crystal & symmetry & method & hyperbolic window width [eV] & average interband ε₂ between 800 and 2500 nm \\
\hline
CuZn2 & Pnma & DFT (r2SCAN) & 0.00 & 5.1 \\
PdSeS & P3m1 & r²SCAN+rVV10 & 0.00 & 44 \\
Pd$_{2}$NiY$_{3}$ & P2$_{1}$/m & DFT (r2SCAN) & 0.00 & 34 \\
CmSi$_{2}$ & I4$_{1}$/amd & DFT (r2SCAN) & 0.00 & 54 \\
Ni2AuSe3 & P-3m1 & DFT (r2SCAN) & 0.00 & 30 \\
Ga$_{2}$Pd$_{2}$Sc & Pmmn & DFT (r2SCAN) & 0.00 & 35 \\
Cu$_{2}$Ni$_{4}$Mo & Cmmm & DFT (r2SCAN) & 0.00 & 58 \\
ZnMg$_{11}$Ba & C2/m & DFT (r2SCAN) & 0.00 & 65 \\
AgIn4Sn & Fddd & DFT (r2SCAN) & 0.00 & 74 \\
Sr4Pd2Ag3 & C2/m & DFT (r2SCAN) & 0.00 & 32 \\
YHfCu2Ga2 & P-6m2 & DFT (r2SCAN) & 0.00 & 32 \\
Ni3AsS & Pmc21 & DFT (r2SCAN) & 0.00 & 38 \\
Be$_{3}$Pd$_{2}$Rh & P4/mmm & DFT (r2SCAN) & 0.00 & 19 \\
AlZn$_{2}$CuSr & Imm2 & DFT (r2SCAN) & 0.00 & 30 \\
In$_{3}$Ag$_{2}$Y$_{3}$ & P$\bar{6}$2m & DFT (r2SCAN) & 0.00 & 31 \\
ZnPt$_{2}$Mg & Cmmm & DFT (r2SCAN) & 0.00 & 13 \\
Pt$_{2}$Zr$_{3}$ & P4/mbm & DFT (r2SCAN) & 0.00 & 53 \\
Sr3IrGa & Pmmn & DFT (r2SCAN) & 0.00 & 23 \\
Al$_{6}$Cu$_{4}$La & P$\bar{6}$m2 & DFT (r2SCAN) & 0.00 & 47 \\
TiMg$_{2}$Sc$_{2}$ & I4/mmm & DFT (r2SCAN) & 0.00 & 43 \\
Zn$_{3}$Cu$_{2}$Ni$_{2}$ & Cmmm & DFT (r2SCAN) & 0.00 & 25 \\
Al$_{5}$ZnNi$_{6}$ & Cmmm & DFT (r2SCAN) & 0.00 & 4.7 \\
Al$_{2}$AuMg$_{6}$ & P$\bar{6}$2m & DFT (r2SCAN) & 0.00 & 66 \\
La4SbPSe2 & P2/m & r²SCAN+rVV10 & 0.00 & 3.2 \\